| crystal | space group | case | experiment | theory | remark | result |
|---|---|---|---|---|---|---|
| TaRuCoCu | #47 | - | - | GGA-PBEsol | - | lowest q = 0 optical phonon frequency ν_opt (minus sign if imaginary) 144.9 cm^-1 |
| MgBeZn₄Se₆ | #156 | - | - | SCAN+rVV10 | doubtful: it includes the strain energy of another functional's geometry | formation energy -0.87 eV/atom |
| PtAg3 | I4/mmm | - | - | r2SCAN+SOC | - | atomic volume 16.6 A^3/atom |
| ScAu₆Zn | #8 | - | - | r²SCAN | - | computed VBM–CBM gap 0.00 eV |
| ZrFeSi | #129 | - | - | PBEsol+DMFT | - | largest lasting magnetic moment of any d shell in the paramagnetic regime 0.154 μ_B; instantaneous d-shell moment (maximum over sites) 1.672 μ_B; quasiparticle mass enhancement 1/Z 1.207 |
| NiMgAs | #216 | - | - | PET-OMat-S (machine-learned potential) | without LO-TO splitting | highest-frequency Γ mode without LO–TO splitting 283 cm^-1 |
| Zr₈Ru₃Pd | #123 | - | - | r²SCAN | - | bulk modulus K 139 GPa |
| CsAsS₃ | #71 | - | - | r²SCAN | doubtful | directionally averaged hole effective mass (harmonic mean) 1.348 mₑ |
| LaYNi₂Ge₄ | #38 | (001) in-plane biaxial strain of -0.75% | - | r²SCAN | - | computed VBM–CBM gap 0.00 eV |
| ordered Sn₀.₈Si₀.₂C | #160 | - | - | rev-vdW-DF2 | - | atomic volume 16.4 A^3/atom |
| Sn₈GePb₇ | #81 | (110) in-plane biaxial strain of -1.6% | - | PET-MAD-S 1.6 (machine-learned potential) | - | energy difference ΔE with respect to the unstrained lattice 4.099 meV per atom; half-trace of the in-plane stress tensor (compression negative) -1.111 GPa |
| low cristobalite (silica) | - | under +4.5% shear between [001] and [100] | SiO2 (amorphous): electron mass = 0.5 m_e (film, tunnelling effective mass, thermally grown thin oxide, Fowler-Nordheim tunnelling) | GGA-PBEsol | - | effective mass of electrons 0.55 mₑ |
| MnCo₂Al₅ | #139 | - | - | SOGGA | - | formation energy -0.38 eV/atom |
| Ni₂Ge₃ | #15 | - | - | optB88-vdW | doubtful: it includes the strain energy of another functional's geometry | formation energy -0.08 eV/atom |
| silver(III) oxide | #43 | under +2.25% shear between [010] and [001] | - | r²SCAN | - | energy difference ΔE with respect to the unstrained lattice 1.065 meV per atom; stress in shear 1.213 GPa |
| PtNb₂S₆ | #12 | (001) in-plane biaxial strain of +2.4% | - | r2SCAN+D3(BJ) | - | d_max from Nb to its first coordination shell 2.598 Å; relative change in the (001) interplanar spacing -0.626 % |